Calculated properties

With CCSD(T)//ωB97X-D3(BJ), we obtain for the gas-phase dissociation MoCpBr2 → MoCpBr + Br (remark: not checked against measurements) a bond dissociation energy at 0 K of 3.31 eV.
With ωB97M-V//ωB97X-D3(BJ), we obtain for the gas-phase dissociation ScH(NMe2)2 → Sc(NMe2)2 + H (remark: not checked against measurements) a bond dissociation energy at 0 K of 3.28 eV.
With CCSD(T)//ωB97X-D3(BJ), we obtain for the unimolecular decomposition of TiF₄(NH₃)(g) to TiF₃(NH₃)(g) and F(g) (remark: not checked against measurements) a bond dissociation energy at 0 K of 5.51 eV.
With B2GP-PLYP-D3(BJ)//ωB97X-D3(BJ), we obtain for the gas-phase dissociation VCl3(OSiMe3) → VCl2(OSiMe3) + Cl (remark: not checked against measurements) a bond dissociation energy at 0 K of 3.41 eV.
With ωB97M-V//ωB97X-D3(BJ), we obtain for the gas-phase dissociation Co(EtCp)(OH) → Co(OH) + EtCp (remark: not checked against measurements; spin-contaminated) a bond dissociation energy at 0 K of 3.42 eV.
With PBE0-D3(BJ)//ωB97X-D3(BJ), we obtain for the gas-phase dissociation Pd(MeCp)(allyl) → Pd(allyl) + MeCp (remark: not checked against measurements) a bond dissociation energy at 0 K of 3.04 eV.
With B2GP-PLYP-D3(BJ)//ωB97X-D3(BJ), we obtain for the gas-phase dissociation Nb(O)H(OiPr)2 → Nb(O)H(OiPr) + OiPr (remark: not checked against measurements) a bond dissociation energy at 0 K of 5.13 eV.
Calculations on the gas-phase dissociation Co(CO)(NO)(PMe3) → Co(CO)(PMe3) + NO with B2GP-PLYP-D3(BJ)//ωB97X-D3(BJ) (remark: not checked against measurements; spin-contaminated; an electronic state is unsure) yield a bond dissociation energy at 0 K of 2.39 eV.